1. Fe2ScO2(BO3) (Pbam): r2SCAN+U density-of-states mass of conduction electrons 1.6 m0, NC (300 K) 5.1e+19 cm^-3, energy separation to the next conduction band of the same spin 0.03 eV, separation between the spin-up and spin-down conduction band minima 0.21 eV, hole effective mass 5.8 m0, density-of-states mass md* for holes 7.9 m0